Crystal, Space group, System, measured, Functional, Remark, Result
Hf3Ni2Si4, C2/m, "As-on-Si substitution (As_Si) (3-fold site), 1 of 12 replaced", -, DFT (LDA), -, N(E) within ~0.4 eV of E_F 0.391 states/eV per atom
Ga5Al3Se4S4, P3m1, "Te-on-S substitution (Te_S) (site 1 of 4), 1 of 12 replaced", -, r2SCAN+D3(BJ), -, ΔE_sub 1.36 eV
Zr4MoGa3, I4/mcm, -, -, DFT-PBEsol, -, Debye temperature (elastic) 333.4 K
AgInP2Se6, P-31c, "sheet, 1 layer", -, HISS, -, calculated energy gap 2.31 eV
W2MoSe2S2Te2, Cm, -, -, rev-vdW-DF2, -, reciprocal of the direction-averaged inverse hole effective mass 0.948 m_0; enthalpy of mixing ΔH_mix from the Cm end members W2MoS4Te2 and W2MoSe4Te2 9.014 meV atom⁻¹
β-zirconium monosilicide(100), Cmcm, d_slab = 7.5 Å, -, AM05, -, work function φ 3.53 eV
iron, P6/mmm, -, "Fe (γ, Fm-3m): ordered moment = 0.7 μB (for Fe, neutron diffraction)", DFT (LDA), -, N(E) within ~0.2 eV of E_F 1.488 states/eV per atom; mean Fermi velocity ⟨v_F⟩ 2.451 10⁵ m/s; spin polarization around the Fermi energy 18.25 %; largest atomic spin magnetic moment 0.723 Bohr magnetons
Sc4InGaN2, P-6m2, "neutral In vacancy defect (Vac_In), pure-element reservoirs, 32-atom supercell", -, PET-OMat-S (machine-learned potential), -, formation energy 1.80 eV
CaRh6As4, P-6m2, "Zn-on-As substitution (Zn_As) (9-fold site), 1 of 12 replaced", -, DFT-r2SCAN, -, N(E) within ~0.4 eV of E_F 0.462 states/eV per atom
lithium aluminum selenide(010), Pna2_1, d_slab = 8.3 Å, -, optB88-vdW, doubtful: it includes the strain energy of another functional's geometry, surface formation energy 0.64 J/m2
AgCuHgGeSe4, I-4, "Ga substituting for Hg, 1 in 4", -, DFT-PBEsol, -, ΔE_sub -0.31 eV
Bi2Sb4Se3Te6, Cm, "sheet, 1 layer", -, PBEsol+D3(BJ), -, average electron effective mass 0.10 m_0